Computed values

We ran revTPSS on CClLaN2 (space group P2_1/m, #11) (remark: doubtful) and found that its reciprocal of the direction-averaged inverse hole effective mass is 3.076 mₑ.
We ran DFT-r2SCAN on Zn2GaMg (space group Pmma) (+2% uniaxial strain along [001]) and found that its volume is 17 Å^3/atom.
We ran DFT-r2SCAN on BF5Sr (space group Pmn2_1, #31) and found that its formation enthalpy is -3.6 eV atom⁻¹.
We ran r2SCAN-L on the zirconium boride ZrB12 (space group Fm-3m, #225) and found that its formation enthalpy is -0.2 eV atom⁻¹.